Simulation summary

Calculations on NiZn2Ga in P63/mmc with PBEsol+DMFT yield a calculated energy band gap of 0.0 eV.
Calculations on NaAu3GeTe4 in P-43m with r²SCAN yield a crystallographic density Dx of 7.028 g/cm3, a mean distance to the closest neighbouring atom of 2.773 Å, a lattice parameter along the a axis of 6.564 Å and an average distance from the Ge site to its 4 nearest neighbors of 2.717 Å.
Calculations on Rb2CdGeTe4 in I-42m with WC (remark: doubtful: it includes the strain energy of another functional's geometry) yield a formation energy of -0.6 eV atom⁻¹.
Calculations on Hf3ZrPd4Ge4 in Pm (biaxial ε∥ = -0.5%, (001) plane) with r²SCAN yield a calculated energy band gap of 0.0 eV.
With TM, we obtain for TaRu in P4/mmm (+0.5% biaxial strain in the (100) plane) a reflectance at 589 nm of 50.84 %, a refractive index n (λ = 589 nm) of 4.194, an Im(ñ) at 589 nm of 2.673, a refractive index n (λ = 193 nm) of 1.261 and an Im(ñ) at 193 nm of 3.193.
With sX-LDA, we obtain for MgCdPb2O4 in Pmm2 a calculated direct band gap of 2.280 eV and a median optical excitation energy of 5.780 eV.
With r2SCAN+D3(BJ), we obtain for BiSb3S2Se2Te2 in Pm (-3.6% uniaxial deformation along [100], cell otherwise fixed) an E_strain of 9.624 meV per atom and a longitudinal stress in uniaxial tension (+) or compression (−) of -2.997 GPa.
Calculations on ZnIn2GeO6 in P-3m1 with rev-vdW-DF2 yield a volume per atom of 13 Å^3/atom.
Calculations on FePdAl2 in P4/mmm with r²SCAN yield an elastic tensor component C13 of 120.8 GPa, an elastic tensor component C33 of 305.4 GPa, an elastic tensor component C44 of 115.7 GPa, an isotropic Poisson ratio (VRH) of 0.255, a longitudinal sound velocity vl (polycrystalline) of 6.829 km/s and a transverse elastic wave velocity in the polycrystal of 3.919 km/s.
Calculations on C3H6Cl6Si3 in P-1 (at 0.5 GPa) with rev-vdW-DF2 (remark: doubtful) yield a me* of 2.84 mₑ.
With PET-OMAD-S (machine-learned potential), we obtain for Hf3GeO in Cmcm (+2.4% uniaxial strain along [100]) a volume per atom of 16 Å^3/atom.
Calculations on AgCdPS4 in I-4 with SevenNet-0 (machine-learned potential) (remark: without LO-TO splitting) yield a top zone-centre optical mode of 458 cm⁻¹.